First-principles data

Na4BaP2 in R-3m
functional: PET-MAD-S 1.6 (machine-learned potential)
compression modulus: 31 GPa

Au2CuAsS4 in I-42m
functional: r2SCAN
formation enthalpy: 0.0 eV/atom

CsRbCaI4 in I4mm
functional: HLE17
hole effective mass m_h* harmonically averaged over directions: 2.365 m_e

Zn2MgSe2Te in P3m1
functional: PBEsol
volume per atom: 26 Å3/atom